Q: What does r2SCAN give for ZnAlAsSe in #25?
A: The volume is 22.8 Å³/atom.

Q: What does r2SCAN give for Sr3GeN3 in #148?
A: The volume is 18.9 Å³/atom.

Task: estimate the r2SCAN result for GaTi3N2 in P63/mmc.
Answer: volume 11.8 Å³/atom

Q: What does r2SCANh give for Ca3Ti2O7 in Cmc21?
A: The volume is 11.8 Å³/atom.

Q: What does r2SCAN+rVV10 give for RbK(OH)2 in P21?
A: The volume is 14.3 Å³/atom.

Q: What does r2SCAN give for Fe3AlC in #166?
A: The volume is 11.1 Å³/atom.

Q: What does r2SCAN+rVV10 give for Au3AsTe4 in #31?
A: The volume is 29.8 Å³/atom.

Task: estimate the r2SCAN result for SrLu2Te4 in #62.
Answer: volume 33.3 Å³/atom